Simulation summary

With SCAN, we obtain for CaPdP (P63/mmc) (-1% biaxial strain in the (10-10) plane) a density of states within about 0.2 eV of the Fermi energy of 0.579 states/eV per atom. With DFT-HSE06, we obtain for K2ZrI4Br2 (I4/m, tetragonal) a calculated bandgap of 3.02 eV. With SevenNet-l3i5 (machine-learned potential), we obtain for Ni3Ag2Cu2 (I4mm, tetragonal) (remark: without LO-TO splitting) a top zone-centre optical mode of 263 cm-1. With DFT-r2SCAN, we obtain for Mg2Zn5O7 (Imm2, orthorhombic) (Imm2 ordering, 43% unlike pairs) an energy relative to the Imm2 ordering with 29% unlike pairs of -2.059 meV/atom. With MACE-MPA-0 (machine-learned potential), we obtain for La2HfN2S2 (I4/mmm, tetragonal) (remark: without LO-TO splitting) a top zone-centre optical mode of 531 cm-1. Calculations on LaYO3 (Imma, orthorhombic) (-2% (100) biaxial strain) with DFT-r2SCAN yield an energy relative to the unstrained structure of 11.50 meV/atom and a mean biaxial stress (tension positive) of -5.892 GPa. Calculations on MoMnGaC (P-3m1, trigonal) with r2SCAN+SOC yield a magnetic moment per atom of 0.60 μ_B/atom. With HSE12, we obtain for Lu3ScGe4 (Cm) (+1% biaxial strain in the (010) plane) a calculated bandgap of 0.00 eV. With DFT-PBEsol, we obtain for Ba2SrSb2 (P-3m1) a formation energy from the elements of -1.01 eV atom⁻¹. With PET-OMAD-S (machine-learned potential), we obtain for La4Y2Ge3Se3 (P-1) a volume per atom of 27.4 Å3/atom. With DFT-HSE06, we obtain for Mo3Hg (Pm-3n, cubic) a volume per atom of 16.2 Å3/atom. With TM, we obtain for Mg2CdBN3 (P6_3/mmc, hexagonal) a volume per atom of 13.7 Å3/atom. Calculations on C14H12Ag2F6N4O4 (P-1) with HSE06+D3(BJ) yield a formation energy from the elements of -0.55 eV atom⁻¹. Calculations on ScInS2 (P6_3/mmc, hexagonal) (-0.5% (10-10) biaxial strain) with DFT-HSE06 yield a calculated bandgap of 0.90 eV. With HSE06+BSE, we obtain for CSe2 (R-3m, rhombohedral) an E_b^exc of the direct-exciton ground state of 2.350 eV and an E_opt (first bright exciton) of 2.650 eV. Calculations on Sr2SiCN4 (C2/m, monoclinic) (-0.8% (001) biaxial strain) with DFT-PBEsol yield a lowest q = 0 optical phonon frequency ν_opt (minus sign if imaginary) of 101.0 cm-1, an average high-frequency dielectric constant of 3.998 and a n_∞ (orientational average) of 2.000. With DFT-r2SCAN, we obtain for C10H16N2O2 (P-1, triclinic) a calculated bandgap of 3.36 eV. Calculations on EuAuZn2Ge (I4mm, tetragonal) with DFT-r2SCAN yield a lowest q = 0 optical phonon frequency ν_opt (minus sign if imaginary) of 65.06 cm-1. Calculations on C22H14N2 (P21/c) (at 1 GPa) with DD-RSH-CAM yield a calculated bandgap of 3.53 eV. With M06-SX, we obtain for CaMn2O5 (Pmmn, orthorhombic) (+3% uniaxial deformation along [001], cell otherwise fixed) a magnetic moment per atom of 0.00 μ_B/atom. Calculations on ordered Cd0.5Zn0.5PbO2 (Imm2, orthorhombic) (at 2.5 gigapascals) with DFT-HSE06 yield a calculated bandgap of 2.42 eV. With DFT-r2SCAN, we obtain for CuIn3P2Te2 (P-4m2) a bulk modulus B of 58 GPa. Calculations on LaScO2Se (Cmcm, orthorhombic) (+1.2% uniaxial strain parallel to [100]) with MACE-MPA-0 (machine-learned potential) yield an energy relative to the unstrained structure of 1.202 meV/atom and a σ_uniaxial (tensile > 0) of 1.762 GPa. With DFT-PBEsol, we obtain for Ta5WCo4 (P4/mmm, tetragonal) a bulk modulus B of 246 GPa.